WSCl$_{4}$ (tungsten sulfide tetrachloride) (space group #2) | HSE06 hybrid DFT | calculated E$_{g}$^dir: 2.75 eV
BaH(BH$_{4}$) (space group #186) | HSE06 hybrid DFT | calculated E$_{g}$^dir: 4.11 eV
CdIBr (space group Pmc21) | HSE06+D3 | calculated E$_{g}$^dir: 3.40 eV | crystal density: 4.92 g cm⁻³ | energy above the lowest-energy combination of other phases: 59 meV per atom
SrCaCdAs$_{2}$ (space group #36) | HSE06 hybrid DFT | calculated E$_{g}$^dir: 1.35 eV | crystal density: 4.81 g cm⁻³ | energy above the lowest-energy combination of other phases: -26 meV per atom
Rb$_{2}$PtH$_{4}$ (space group #139) | HSE06 hybrid DFT | calculated E$_{g}$^dir: 3.71 eV
CsPbClF2 (space group I4mm) | HSE06 hybrid DFT | calculated E$_{g}$^dir: 5.35 eV
Cs$_{2}$K$_{2}$CdP$_{2}$ (space group #166) | HSE06 hybrid DFT | calculated E$_{g}$^dir: 1.75 eV
Na3RhF6 (space group Fm-3m) | HSE06 hybrid DFT | calculated E$_{g}$^dir: 4.64 eV
Ca2MgSb2 (space group P-3m1) | r2SCAN+rVV10 | calculated E$_{g}$^dir: 0.16 eV
LiMo$_{2}$Te$_{4}$F (space group #194) | HSE06 hybrid DFT | calculated E$_{g}$^dir: 1.61 eV
Ac2Zr3O9 (space group P-1) | HSE06 hybrid DFT | calculated E$_{g}$^dir: 5.34 eV | calculated energy gap including spin-orbit interaction: 5.32 eV
Li3SrCuN2 (space group Imma) | r2SCAN meta-GGA | calculated E$_{g}$^dir: 0.50 eV